Simulation summary

Compound, Space group, Case, Method, Remark, Result, experiment
ordered Sc0.5Al0.5N, P4/mmm, external pressure of 3 GPa, DFT-PBEsol, without LO-TO splitting, highest zone-center phonon frequency 643 cm⁻¹, -
ScZrIn, I4mm, -, DFT-r2SCAN, -, formation energy -0.36 eV per atom, -
Y3ScO6, R-3, -, DFT-PBEsol, -, volume 13.9 Å³ per atom, -
AlSb, P63/mmc, -, HSEsol, -, density of states within about 0.2 eV of the Fermi level 0.260 states/eV per atom; mean Fermi velocity 8.662 10⁵ m/s, -
Gd3RbTl2S6, C2/m, -, PET-OMat-S (machine-learned potential), -, transverse speed of sound in a polycrystal 2.088 km/s; elastic Debye temperature 228.7 K, -
MgHgBe2Te4, P3m1, -, GW (G₀W₀@HSE06), -, calculated band gap 1.95 eV, -
ZrTa3Ge2, Fmm2, -, DFT-PBEsol, -, resistivity at 300 K 37.1 μΩ cm, -
Al5Sn, Cmmm, -, PET-OMAD-S (machine-learned potential), -, formation energy 0.09 eV per atom, -
Sr2CdO3, Immm, -, DFT-PBEsol, -, volume 16.0 Å³ per atom, -
Fe3CoS4, I-42m, -, HSE06+D3(BJ), -, calculated band gap 0.00 eV, -
ZrTaNb2, Fm-3m, -, TM, -, volume 18.8 Å³ per atom, -
IrSbTe, P213, -, PET-OMAD-S (machine-learned potential), -, shear modulus (Hill average) 75.76 GPa; Young's modulus (Hill average) 189.5 GPa; elastic constant C11 242.8 GPa; elastic constant C12 68.87 GPa; elastic constant C44 69.09 GPa; Poisson's ratio (Hill average) 0.251, -
Co2NiCu3Sn6, R-3, external pressure of 8 GPa, DFT-r2SCAN, -, volume 16.6 Å³ per atom, -
K2CsSbO4, I-4, -, DFT-r2SCAN, -, volume 22.5 Å³ per atom, -
La2Zr2O5Te2, I4/mmm, external pressure of 6 GPa, DFT-r2SCAN, -, volume 19.3 Å³ per atom, -
CaCu2GeS4, I222, -, PET-OMat-S (machine-learned potential), -, shear modulus (Hill average) 16.44 GPa; Young's modulus (Hill average) 44.86 GPa; Poisson's ratio (Hill average) 0.364; longitudinal speed of sound in a polycrystal 4.579 km/s; transverse speed of sound in a polycrystal 2.115 km/s; elastic Debye temperature 258.0 K, -
ordered Si1.5Ge0.5C3, Cm, -, vdW-DF3-opt2, doubtful: it includes the strain energy of another functional's geometry, formation energy 0.67 eV per atom, -
Hf2VIn, P4/mmm, -, DFT-HSE06, -, density of states within about 0.2 eV of the Fermi level 0.648 states/eV per atom; mean Fermi velocity 4.210 10⁵ m/s, -
Ni3Cu, P4/mmm, -, DFT-r2SCAN, -, net magnetic moment 0.48 μB per atom, -
BaAgIn2Ge, Imm2, -, PET-OMat-S (machine-learned potential), -, lowest optical phonon at the zone centre (negative if imaginary) 22.11 cm⁻¹, -
InGaAlPTe3, Cm, -, r2SCANh, -, volume 29.5 Å³ per atom, -
beta-cristobalite-type GeO2, I-42d, -, DD-RSH-CAM, -, calculated band gap 8.41 eV, "GeO2 (rutile, P42/mnm): band gap 4.68 eV"
Sr2YAgSe4, P2/m, -, SevenNet-l3i5 (machine-learned potential), -, volume 27.7 Å³ per atom, -
Mg2SiO4, Cmc21, external pressure of 5 GPa, DFT-r2SCAN, -, longest distance from Si to its first shell of neighbours 1.863 Å; change in volume -2.443 %, -
SnGeSiO6, P312, (0001) in-plane biaxial strain of -1.5%, DFT-HSE06, without LO-TO splitting, highest zone-center phonon frequency 817 cm⁻¹, -
TiAs2O6F2, P-3, -, DFT-r2SCAN, doubtful: it includes the strain energy of another functional's geometry, formation energy -2.07 eV per atom, -
Pb4HgSTe4, R-3m, -, DFT-HSE06, -, calculated smallest direct gap 0.966 eV, -
TiZn, Pmma, on the lattice of TiAl, DFT-PBEsol, -, resistivity at 300 K 40.6 μΩ cm, -
Tl2ZnGeS4, I-42m, -, DFT-r2SCAN, -, mean electron effective mass 0.33 electron masses, -
GeGaAsSe, P3m1, -, HSE06+D3(BJ), -, calculated band gap 1.17 eV, -
V6AlZn, Amm2, -, DFT-PBEsol, without LO-TO splitting, highest zone-center phonon frequency 414 cm⁻¹, -
Sn2SiC, P3m1, "under uniaxial strain of +2% in the [0001] direction, other dimensions fixed", DFT-PBEsol, -, "density of states within about 0.2 eV of the Fermi level 0.212 states/eV per atom; energy relative to the unstrained cell 4.779 meV/atom; uniaxial stress, positive in tension 3.448 GPa", -